[HISS] GaAlN2 (Cm): calculated band gap Eg = 5.4 eV
[PET-OMat-S (machine-learned potential)] Ag2PbS4Zn (I-4): K0 = 52 GPa
[PET-OMat-S (machine-learned potential)] Ba4C3Ir2NPt2 (Fmmm): Voigt–Reuss–Hill shear modulus = 35.21 GPa, VRH-averaged elastic modulus E = 93.05 GPa, polycrystalline Poisson's ratio ν (Hill average) = 0.321, polycrystalline P-wave velocity = 3.961 km s⁻¹, polycrystalline transverse sound velocity = 2.032 km s⁻¹, Debye characteristic temperature from elastic data = 240.8 K
[DFT (r2SCAN)] Fe2P-type GePd2, -3% equibiaxial strain in (0001): lowest zone-center optical phonon frequency (negative if imaginary) = 58.64 cm^-1